{"formula": "monoclinic Zr2CN", "sg": "C2/m", "xc": "r²SCAN", "remark": "doubtful: it includes the strain energy of another functional's geometry", "E_form [eV atom⁻¹]": -1.39}